Simulation summary

Calculations on Si-Si bond oxidation in an aqueous medium with ClO⁻ as the oxidant (silicon represented by a Si(SiH3)2F-SiH3 cluster) (explicit solvation by 3 extra waters, 1 molar etchant, oxidation in more than one elementary step) with ωB97M-V/C-PCM//B3LYP-D4 (remark: this method missed its lab check; no saddle was found, so a constrained structure stands in for it) yield a ΔG of TS1 for Si-O bond formation at 25 °C with respect to the separate reactants of 30.6 kJ mol⁻¹.

With TASK, we obtain for (V_O + N) near the interface of GaN(0001) with overlying Al2SiO5 (0.8 Å into amorphous Al2SiO5 from interface 1 (Ga face, (0001), of GaN)) (remark: one site in one model; a metastable level in HSE06; the glass itself may hold the carrier; the same calculation in HSE06 missed its lab check) a +1/0 CTL relative to the GaN VBM of 0.12 eV.

With rev-vdW-DF2, we obtain for an ordered monolayer of the phosphonic acid C7H9O3P (R-PO(OH)2 → RPO3H* + H*, R = benzyl, H* on a surface anion) on bare monoclinic ZrO2(-111) (2.25 molecules per nm², 1 per cell) (remark: this kind of calculation missed its lab check; such tilts were far too large; protons moved, so the layer isn't quite the equation's product) a tail tilt angle θ from the surface normal of 88 deg.

Calculations on an O atom (bonded to 1 In, 2 Ga and 1 Zn; 2.86 Å from the defect) at interstitial H (charge -1; as a hydroxyl; nearest metals Ga at 2.3 Å, In at 2.8 Å, In at 2.8 Å, In at 2.9 Å and Ga at 2.9 Å) in In-Ga-Zn oxide (amorphous, 2:3:1 metal atomic ratio) with HSE06 on r²SCAN geometries (remark: such values missed their lab check; a learned potential made the glass; metals trap two of the electrons, and in HSE06 such forms are almost never as stable as charge +1; includes a lasting rearrangement of the glass) yield an oxygen-17 quadrupolar coupling C_Q of 2.94 MHz.

Calculations on N replacing O, plus added H, near the interface of an amorphous Al2O3 layer on amorphous InGa3Zn2O8 (2.5 angstroms inside the InGa3Zn2O8 (amorphous) from interface 1) with TASK (remark: one site in one model; the passivant doesn't stay bonded at the defect; includes a wider rearrangement of the stack; an unsure charge correction; the same calculation in HSE06 missed its lab check) yield a Fermi level above the amorphous InGa3Zn2O8 VBM at which charge states +6 and 0 have equal formation energy of 1.09 eV and a Fermi level above the amorphous InGa3Zn2O8 VBM at which charge states +5 and 0 have equal formation energy of 1.16 eV.

With rev-vdW-DF2//r²SCAN+rVV10, we obtain for the reaction ZrI* + F* + HI(g) → ZrI2* + HF(g) at a top Zr atom (originally bonded to 6 F) on β-ZrF4(-111) (1.80 nm² cell) (remark: not checked against measurements) a reaction energy of the ligand's uptake of 0.85 eV.

With r²SCAN+rVV10, we obtain for La- and Ta-codoped o-Hf0.5Zr0.5O2 (Pca2₁), La at 6.25% and Ta at 6.25% of the cation sublattice ((001) film under +2% biaxial strain, one quasirandom Hf14Zr14La2Ta2O64 supercell, lowest of the unconstrained polarization-reversal paths found, 32 f.u. reversed) (remark: not checked against measurements; the path passes a structure below both polar states; its saddle is one of uniform reversal) a polarisation switching barrier of 8.5 meV per formula unit.

With r²SCAN ΔSCF on r²SCAN+rVV10 geometries, we obtain for a surface Ga atom (bonded to 3 N, and to Cl of the adsorbate; 0.1 Å above the adsorbate-free surface's top heavy atom) beside reacted Cl2 (split into Cl (on N) and Cl (on Ga)) on clean (10-10) surface of GaN (surface coverage 1.01 nm⁻²) (remark: its lab check passed, but had no case like this; its calibration, in a metal, may not carry over; other products may be lower) a binding energy Eb of the gallium 2p3/2 level with respect to the vacuum level of the surface without adsorbates (calibrated to one measured line) of 1122.30 eV.

Calculations on one Ar atom captured by the Zr monovacancy in ZrSi2 (Cmcm) (Ar adjacent to 10 Si) with RPBE on rescaled r²SCAN geometries (remark: not checked against measurements) yield a binding energy of interstitial argon to the vacancy excluding ZPE (positive for attraction) of 3.36 eV and an energy released when the vacancy captures an interstitial Ar atom (positive if exothermic, with r²SCAN zero-point correction) of 3.36 eV.

Calculations on oxygen substituting for carbon in 3C-SiC (total spin moment of 0 μB in the +2 charge state and 1 μB in the +1 charge state) with DD-r²SCAN (remark: such values missed their lab check) yield a vertical photoluminescence energy for electron capture at charge +2 of 0.35 eV, a vertical optical ionization energy, electron to the conduction band, initial charge state +1 of 0.59 eV, an Eem for hole capture at q = +1 (vertical, if radiative) of 2.01 eV and an optical ionization energy (vertical) for hole detrapping from charge +2 of 2.25 eV.

With r²SCAN+rVV10//rev-vdW-DF2, we obtain for the reaction BH3* → BH2* + H* on Rh(211) precovered with 1.7 hfac per nm² (1.78 nm² cell, hfac: hexafluoroacetylacetonate) (remark: the same calculation in rev-vdW-DF2 missed its lab check on clean surfaces' barriers; the layer has a lower arrangement that the search missed; the search may have missed a lower arrangement of the layer; the slab's lower magnetic state isn't used) an intrinsic activation energy of the surface step, from the adsorbed reactant of 0.27 eV and a reverse activation energy relative to the separately adsorbed products of 0.68 eV.

With LAK with a full core hole on r²SCAN geometries, we obtain for an O atom (neighbours Ga at 1.86 Å (which has 5 O), Ga at 1.87 Å (5 O), Ga at 2.06 Å (5 O), Zn at 2.43 Å (5 O)) in amorphous Ga-Zn oxide (Ga:Zn = 5:1) (defect-free, quenched sample 5, 1 eV broadening, energy scale calibrated to ZnO's measured peak) (remark: not checked against measurements; a learned potential made the glass) a cross section at the 1st of 2 maxima in the O K-edge NEXAFS spectrum of 1.08 Mb and an O K-edge XAS peak cross-section (peak 2 of 2) of 0.61 Mb.